First-principles data

We ran r2SCAN+U on CrO11P4 (#14) and found that its electron density of states mass is 11 m_e, its effective density of conduction states at 300 K is 8.7e+20 per cm³, its distance to the next conduction band of its spin is 0.00 eV, its distance to the conduction bottom of the other spin is 0.37 eV, its hole mass is 43 m_e and its hole density of states mass is 19 m_e.
When Cl6K3NaRb2 (#12) is calculated with r2SCAN+rVV10, the electron density of states mass is 0.44 m_e, the effective density of conduction states at 300 K is 7.3e+18 per cm³, the distance to the next conduction band is 1.95 eV, the hole mass is 4.8 m_e, the hole density of states mass is 6.2 m_e and the effective density of valence states at 300 K is 3.9e+20 per cm³.